zinc-blende SiGe (F-43m), vacancy of Si next to interstitial H, an ordered alloy, charge -1, spin 1, about C3v symmetry, nucleus: Ge with 4 Si at 2.40 to 2.42 Å, 4.09 Å from the atom with the most spin, mean of 6 alike; DD-PBE0 on HSE06 geometries; ∫(ρ↑ − ρ↓) dV over the atom's Voronoi cell 0.031 electrons
amorphous Al2O3 film on amorphous Si3N4, Si atom (bonded to 3 O at 1.61 to 1.72 Å and 1 N at 1.62 Å; 0.6 Å into the amorphous Si3N4 from the interface) in a stack; HSE (remark: one small model of the interface); IAO partial charge on Si in the ground state 1.68 e
C-doped Si3Ge (P-4m2, 2.08% of Ge sites substituted, 2.5×10²⁰ cm⁻³), ordered alloy phase, periodic dopants in the neutral charge state, undoped r2SCAN lattice vectors, spin-orbit effects omitted; r²SCAN (remark: the same calculation in HSE06 missed its lab check); theoretical ΔEg on doping (host-like band edges) 0.006 eV
the gas-phase dissociative electron attachment e⁻ + Ru(acac)3 → Ru(acac)2 + acac⁻, acac: acetylacetonato; PBE0-D3(BJ)//ωB97X-D3(BJ) (remark: not checked against measurements); thermochemical onset at 0 K 0.43 eV
amorphous Al2O3 with 7.2 OH per nm², N atom (in C12H31N4W; bonded to H, 2 C and W; donating an H bond to O) of reacted W(NtBu)2(NMe2)2 (turned into C12H31N4W (with H from the slab, on O)), coverage 0.45 per nm²; r2SCAN on r2SCAN+rVV10 geometries (remark: one small patch, and a learned potential made the glass; the surface is metastable, as it has a lower form; other products may be lower); ground-state QTAIM charge of N -1.22 e; net Bader charge of the core-ionized nitrogen atom, core-hole charge included -1.23 e; adsorbate Bader electron gain in the core-hole state (overstates charge transfer) 0.11
bare Si(100), with buckled dimers (p(2×2)), Cl atom (bonded to Si, and to Si of the surface) of intact adsorbed SiMe3Cl, coverage 0.85 per nm²; r2SCAN ΔSCF on r2SCAN+rVV10 geometries (remark: not checked against measurements; at best metastable, as a reacted form is lower); core-level shift (CLS) of Cl 2p3/2 with respect to Cl bound to Si in the free chlorotrimethylsilane molecule 0.18 eV; initial-state part of the Cl 2p3/2 shift (relative to Cl bonded to Si in gaseous SiMe3Cl) 2.44 eV; final-state (screening) part of the Cl 2p3/2 shift (relative to Cl bonded to Si in gaseous SiMe3Cl) -2.26 eV
perovskite SrTiO3:Zn,La (1 Zn_Ti + 2 La_Sr per 8 f.u.), most stable configuration found, fully relaxed, P1 symmetry, pseudocubic a ≤ b ≤ c; GGA-PBEsol (remark: not checked against measurements; omits the quantum motion that keeps real SrTiO3 non-polar; includes local shifts around the defects); average a-axis polar displacement of titanium atoms 0.048 angstrom; site-averaged Ti polar displacement δb 0.043 angstrom; average polar shift of Ti in the c direction 0.057 angstrom
intermediate formed when In(CH3)3 undergoes gas-phase ligand exchange with Al(C2H5)3 to yield In(C2H5)(CH3)2 and Al(C2H5)2(CH3), S = 0, new bonds formed and old bonds not yet broken; PW6B95-D3(BJ)//ωB97X-D3(BJ) (remark: not checked against measurements); enthalpy change from the free reactants at 298 K -64.4 kJ/mol